Within hybrid DFT (HSE06), an added F atom (bonded to 1 Sn at 2.10 Å, 1 Ga at 2.12 Å and 1 Zn at 2.18 Å; 5.9 Å into the amorphous InGaZnO4 from the interface) at Sn on Ga's site with added F (charge 0; 5.0 Å into the amorphous InGaZnO4 from the interface) in a stack of a-SiO2 on a-InGaZnO4 (model 2) (remark: one small model of the interface) is found to have an intrinsic-atomic-orbital (IAO) charge of F (ground state) of -0.56 e.